Computed values

amorphous In-Ga-Zn-O (In:Ga:Zn = 10:1:1), O atom (neighbours Ga at 1.85 Å (which has 4 O), Zn at 2.09 Å (5 O), In at 2.10 Å (4 O); 3.0 Å from the defect) at an O vacancy holding one H (charge +1; as H on metal; the missing O was bonded to 3 In and 1 Ga; nearest metals Ga at 1.9 Å, In at 2.3 Å, In at 2.5 Å, In at 2.8 Å and In at 3.5 Å) by HSE06 on r²SCAN geometries (remark: such values missed their lab check; a learned potential made the glass; the sign means little, as η is near 1) → oxygen-17 quadrupolar coupling C_Q -4.16 MHz, quadrupolar asymmetry 1
a-InGaZnO₄ cooled at a rate of 3 × 10¹² K/s, O atom (bonded to 2 In and 2 Zn; 2.62 Å from the defect) at an O vacancy holding one H (charge -1; as H on metal; the missing O was bonded to 2 In and 2 Zn; nearest metals In at 1.7 Å, Zn at 1.9 Å, In at 2.1 Å, Zn at 2.4 Å and Ga at 3.4 Å) by DFT-r2SCAN (remark: such values missed their lab check; a learned potential made the glass; it may ionize in a larger cell; metals trap two of the electrons, and in HSE06 such forms are almost never as stable as charge +1) → oxygen-17 quadrupolar coupling C_Q 2.37 MHz, quadrupolar asymmetry 0.71
amorphous In-Ga-Zn oxide (In:Ga:Zn = 2:1:2), O atom (bonded to 3 In and 1 Zn; 3.98 Å from the defect) at interstitial H (charge -1; as a hydroxyl; nearest metals Zn at 2.6 Å, In at 2.6 Å, In at 2.9 Å, In at 2.9 Å and In at 3.0 Å) by LAK on r²SCAN geometries (remark: such values missed their lab check; a learned potential made the glass; it may ionize in a larger cell; metals trap two of the electrons, and in HSE06 such forms are almost never as stable as charge +1) → oxygen-17 quadrupolar coupling C_Q 3.25 MHz
amorphous In-Ga-Zn-O (In:Ga:Zn = 2:3:1), O atom (bonded to 2 Ga and 1 Zn; 3.91 Å from the defect) at interstitial H (charge +1; as a hydroxyl; nearest metals Zn at 2.5 Å, Ga at 2.6 Å, In at 2.6 Å, In at 2.7 Å and In at 2.7 Å) by HSE06 on r²SCAN geometries (remark: such values missed their lab check; a learned potential made the glass) → oxygen-17 quadrupolar coupling C_Q 5.41 MHz